Calculated properties

At the ωB97M-V/SMD//B3LYP-D4 level, the aqueous cleavage of the Hf-O bond of Hf(OH)3-OZr(OH)3 (a cluster model of doped or mixed HfO2) by H3PO4 (3 further explicit waters, etchant at 1 mol/L, a path on which the metal first binds the new group) (remark: this method missed its lab check; rough, as its top isn't a saddle; B3LYP-D4 and ωB97M-V disagree, so the saddle may be misplaced; the metal has fewer neighbors than in many solids, so may react far more easily than its film; the metal may hold too few waters; ωB97M-V's barriers on metals are below measured ones; forms with a further bridge, which can be much lower, were left out) shows a Δ‡G at 25 °C (greatest increase from the reactants or any preceding local minimum, counting those off the path) of 90.7 kJ/mol and a log10(k_Eyring/s⁻¹) per bond at 25 °C with 1 mol/L etchant of -3.1.
At the ωB97M-V/SMD//B3LYP-D4 level, the oxidation of the Ge-Ge bond in the SiGe cluster model GeH(SiH₃)₂-GeH₃ by aqueous H₂O₂ (one-step oxidation, [etchant] = 1 M, 3 extra explicit H2O) (remark: this method missed its lab check; B3LYP-D4 and ωB97M-V disagree, so the saddle may be misplaced; probably too high, as this functional overestimates saddles with a long O-O bond; ωB97M-V's barriers for Ge and SiGe are far above those from measured etch rates) shows a free energy of activation ΔG_act (25 °C, max. rise from reactants or any prior minimum) of 184.5 kJ/mol, a log10(k_Eyring/s⁻¹) per bond at 25 °C with 1 mol/L etchant of -19.5 and a log_10 of the per-bond second-order Eyring rate constant (M⁻¹ s⁻¹) at 25 °C in the dilute limit of -19.5.
At the LC-ωPBE-D3(BJ)/SMD//B3LYP-D4 level, Si–Cl hydrolysis of SiCl(OH)₂-Cl (aqueous, HF-assisted) (microsolvated by 3 extra waters, 1 mol/L etchant, associative route) (remark: this method missed its lab check) shows a free energy of activation ΔG_act (25 °C, max. rise from reactants or any prior minimum) of 51.4 kJ/mol and a log10(k_Eyring/s⁻¹) per bond at 25 °C with 1 mol/L etchant of 3.8.
At the LC-ωPBE-D3(BJ)/SMD//B3LYP-D4 level, the aqueous cleavage of the Si-F bond of Si(OSiH3)(OH)2-F (a cluster model of fluorinated SiO2) by acid hydrolysis with H3O⁺ (microsolvated by 3 extra waters, 1 mol/L etchant, associative route) (remark: this method missed its lab check; probably too high, as the hydronium must stay beside the bond) shows a free energy of activation ΔG_act (25 °C, max. rise from reactants or any prior minimum) of 103.2 kJ/mol and a log10(k_Eyring/s⁻¹) per bond at 25 °C with 1 mol/L etchant of -5.3.
According to r²SCAN-D4/SMD//B3LYP-D4, the aqueous cleavage of the Si-H bond of Si(OSiH3)(SiH3)(OH)-H (a cluster model of silicon with oxygen) by water (neat H₂O, associative path, 3 added explicit H₂O) (remark: this method missed its lab check) has a free energy of activation ΔG_act (25 °C, max. rise from reactants or any prior minimum) of 71.5 kJ/mol and a log10 of the per-bond transition state theory rate in s⁻¹ at 25 °C in pure H2O of 0.3.
At the r²SCAN-D4/SMD//B3LYP-D4 level, the aqueous cleavage of the Si-H bond of Si-H at a corner of a ten-atom cage cut from silicon and capped with H, as on a (111) face (a cluster model of silicon) by HF (3 further explicit waters, etchant at 1 mol/L, direct path with no adduct) (remark: this method missed its lab check) shows a free energy of activation ΔG_act (25 °C, max. rise from reactants or any prior minimum) of 107.4 kJ/mol and a log10(k_Eyring/s⁻¹) per bond at 25 °C with 1 mol/L etchant of -6.0.
At the ωB97M-V/SMD//B3LYP-D4 level, the aqueous cleavage of the Hf-O bond of HfF3-OSi(OH)3 (a cluster model of a silicate of Hf) by H3PO4 (3 further explicit waters, etchant at 1 mol/L, a path on which the metal first binds the new group) (remark: this method missed its lab check; rough, as its top isn't a saddle; the metal has fewer neighbors than in many solids, so may react far more easily than its film; the metal may hold too few waters; ωB97M-V's barriers on metals are below measured ones; forms with a further bridge, which can be much lower, were left out) shows a free energy of activation ΔG_act (25 °C, max. rise from reactants or any prior minimum) of 64.7 kJ/mol and a log10(k_Eyring/s⁻¹) per bond at 25 °C with 1 mol/L etchant of 1.5.
At the LC-ωPBE-D3(BJ)/SMD//B3LYP-D4 level, F⁻ attack on SiH₃-H in water with cleavage of the Si–H bond (microsolvated by 3 extra waters, 1 mol/L etchant, associative route) (remark: this method missed its lab check) shows a free energy of activation ΔG_act (25 °C, max. rise from reactants or any prior minimum) of 112.1 kJ/mol and a log10(k_Eyring/s⁻¹) per bond at 25 °C with 1 mol/L etchant of -6.9.